First-principles data

Crystal; Symmetry; Case; Method; Remark; Calculated Eg [eV]; experiment
TaCs3Se3Te; Cmc2_1; on the lattice of Rb3TaSe3Te; LDA; -; 2.01; -
ZrCuN2; P3m1; -; vdW-DF3-opt1; -; 0.00; -
PdSBr; C2/m; +3% biaxial strain in the (001) plane, other dimensions held; HSE; -; 1.38; -
wurtzite InN; P63mc; -; optPBE-vdW; -; 0.00; band gap 0.69 eV
Mo3TiSSe7; Cm; at 4 GPa; mBEEF; -; 0.00; -
Ga2NiFe4; R-3m; -0.75% biaxial strain in the (0001) plane; MS-B86bl; -; 0.00; -
Cr2BaO5; Pmmn; +1.5% uniaxial strain along [001]; HISS; -; 3.89; -
Pb2HfNbO6; I4mm; -; LDA; -; 0.00; -
Cd4HgZnSe6; P3m1; -; AM05; -; 0.21; -
Cr3Au5; Cmmm; +3% biaxial strain in the (001) plane, other dimensions held; PBEsol+DMFT; not the ground state; 0.00; -
BaZnO2 (barium zinc oxide); P3_121; -2.4% biaxial strain in the (10-10) plane; HSE; -; 4.05; -
SnIn4C2Se; P-6m2; -; GGA-PBEsol; -; 0.00; -
Nb3Ta8; C2/m; -3% biaxial strain in the (001) plane, other dimensions held; r²SCAN; -; 0.00; -
Li6PO5Br; F-43m; +1.5% biaxial strain in the (001) plane, other dimensions held; GGA-PBEsol; -; 5.12; -
Ti2Ni3Co3Nb4; Pm; -; r²SCAN; -; 0.00; -
RuTiBa4O8; Cmmm; on the lattice of Sr4TiRuO8; HSE; -; 1.51; -